Simulation summary

With r2SCAN, we obtain for the (11-22) NiAs-type CuSn surface a surface energy per unit area of 0.8 J/m².